Computed values

hexagonal germanium oxide, missing O atom complexed with Al substituting for Ge, charge 0, spin 1/2, about C1 symmetry, nucleus: Ge with 4 O at 1.73 to 1.75 Å, 3.17 Å from the atom with the most spin / HSE06 hybrid DFT / ⁷³Ge NQCC (eQV_zz/h) 10.1 MHz / quadrupolar asymmetry parameter ηQ 0.53 / integrated spin magnetization in the atom's Voronoi volume 0.013 electrons / s-projected spin magnetization within the atom's PAW sphere 0.007 electrons / p-projected spin magnetization within the atom's PAW sphere 0.008 electrons / Nd↑ − Nd↓ in the atom's PAW sphere 0.001 electrons
monoclinic zirconium oxide, Hf substituting for Zr complexed with Ge substituting for Zr, charge +1, spin 1/2, about C1 symmetry, nucleus: Ge with 6 O at 1.85 to 2.15 Å, part of the defect, 2.88 Å from the atom with the most spin / r2SCAN on HSE06 geometries / ⁷³Ge NQCC (eQV_zz/h) -20.7 MHz / integrated spin magnetization in the atom's Voronoi volume -0.003 electrons
wurtzite AlN (P63mc), Ge on Al's site next to Si on Al's site, charge +1, spin 1/2, about Cs symmetry, nucleus: Ge with 4 N at 1.93 to 2.24 Å, part of the defect and with the most spin / r2SCAN on HSE06 geometries (remark: this charge is never the stable one) / ⁷³Ge NQCC (eQV_zz/h) 18.2 MHz / integrated spin magnetization in the atom's Voronoi volume 0.314 electrons